With LAK on r2SCAN geometries, we obtain for an O atom (bonded to 2 Ga and 1 Zn; 3.23 Å from the defect) at an O vacancy holding two H (charge +2; as one H on metal and a hydroxyl; the missing O was bonded to 3 Ga and 1 Zn; nearest metals Ga at 1.8 Å, Ga at 2.0 Å, Ga at 2.4 Å, Zn at 2.7 Å and Ga at 3.5 Å) in In-Ga-Zn oxide (amorphous, 1:4:1 metal atomic ratio) (remark: such values missed their lab check; a learned potential made the glass; the sign means little, as η is near 1) a nuclear quadrupole coupling constant C_Q of ¹⁷O of 3.53 MHz.
Calculations on an O atom (bonded to 1 Ga and 2 Zn; 3.84 Å from the defect) at an O vacancy (charge 0; the missing O was bonded to 2 Ga and 1 Zn; nearest metals Ga at 1.6 Å, Ga at 1.7 Å, Zn at 2.7 Å, Ga at 3.4 Å and Zn at 3.5 Å) in In-Ga-Zn oxide (amorphous, 2:3:1 metal atomic ratio) with DFT-r2SCAN (remark: such values missed their lab check; a learned potential made the glass) yield a nuclear quadrupole coupling constant C_Q of ¹⁷O of 4.48 MHz and a quadrupolar asymmetry parameter ηQ of 0.49.
Calculations on an O atom (bonded to 2 Ga and 1 Zn; 3.14 Å from the defect) at interstitial H (charge -1; as H on metal; nearest metals Ga at 1.6 Å, Ga at 1.7 Å, Ga at 2.8 Å, Ga at 3.0 Å and Ga at 3.1 Å) in amorphous oxide of Ga and Zn in the atomic ratio 5:1 with HSE06 on r2SCAN geometries (remark: such values missed their lab check; a learned potential made the glass; usually not the lowest form at this charge) yield a nuclear quadrupole coupling constant C_Q of ¹⁷O of 6.34 MHz.